r2SCAN+rVV10 run on rhombohedral Cl6CsTe (space group R-3m) finished: DOS(EF) (with SOC) = 0.41 per eV per atom
DFT-r2SCAN run on Zn12InAl6 (space group R-3m) finished: Drude plasma energy ħΩ_p = 5.70 eV, vF,rms = 7.92 ×10⁵ m/s, ρ0 × λ = 12.9 ×10⁻¹⁶ Ω m², lowest plasma frequency ωp = 5.39 eV, maximum plasma energy ħω_p = 5.85 eV, ρλ product along the best axis = 12.3 ×10⁻¹⁶ Ω m²
DFT-r2SCAN run on monoclinic Ge2Na6Zn (space group C2/m) finished: average volume per atom = 24.7 Å³/atom
DFT-r2SCAN run on O3-NaO2Sc finished: me* (∥ ab) = 1.1 m_e, electron effective mass along the c axis = 1.7 m_e